Calculated properties

the indium vacancy after H addition in the near-interface region of Al₂O₃ (amorphous) on In₂O₃(001) (bixbyite) (site in bixbyite In₂O₃, depth 3.7 Å, origin at interface 1) was studied in TASK (remark: one site in one model; a metastable level in HSE06; the same calculation in HSE06 missed its lab check), where its transition level above valence band of bixbyite In2O3 (+1/0) equals 0.90 eV, its transition level above valence band of bixbyite In2O3 (0/-1) equals 0.40 eV and its transition level above valence band of bixbyite In2O3 (-1/-2) equals 0.56 eV.